## pristine (100) surface of TiN, reaction [C2F3O2]* + Ru(EtCp)2 → EtCp* + [C2F3O2]Ru(EtCp)* (Ru(EtCp)2 = bis(ethylcyclopentadienyl)ruthenium) at a full inhibitor layer of CF3COOH (bound by CF3COOH → C2O2F3* + ½ H2; 5.6 per nm²), less one molecule per cell,, lateral cell area 1.78 nm², under 10 Pa of gas
transition-state theory on optB88-vdW//r2SCAN+rVV10 results
remark: not checked against measurements; a lower path may exist; from a constrained structure, not a true saddle; the final products' energy is unknown; with estimated vibrations
log₁₀ of the net reaction rate per surface site (s⁻¹) at 150 °C, side reactions ignored: -51.9
log₁₀ of the net reaction rate per surface site (s⁻¹) at 250 °C, side reactions ignored: -42.2
log₁₀ of the net reaction rate per surface site (s⁻¹) at 350 °C, side reactions ignored: -35.5